DD-PBE0 gives F on O's site in amorphous InGaZnO4 of low density (5.24 g/cm³) (at an O site originally bonded to Ga at 1.91 Å, Zn at 1.95 Å, In at 2.17 Å) (remark: a learned potential made the glass; not checked against measurements; one site in one model) a V_O filling energy per ½F₂ (charge 0 vacant, +1 occupied, ε_F at the CBM, negative if energy is released) of -3.81 eV and a V_O filling energy per ½F₂ (charge +2 vacant, +1 occupied, ε_F at the CBM, negative if energy is released) of -5.77 eV.